First-principles data

When Sn₄TeSe₂S (P2/m) is calculated with HSE06 with spin–orbit coupling, the Seebeck coefficient along the maximum-conductivity direction at zero doping and T = 300 K is -46 uV/K, the Seebeck coefficient along the maximum-conductivity direction at zero doping and T = 600 K is -28 uV/K, the Seebeck coefficient along the maximum-conductivity direction at zero doping and T = 900 K is 9 uV/K, the intrinsic Seebeck coefficient along the second most conductive axis at room temperature is -46 uV/K, the intrinsic Seebeck coefficient along the second most conductive axis at 600 K is -25 uV/K and the intrinsic Seebeck coefficient along the second most conductive axis at 900 K is 7 uV/K.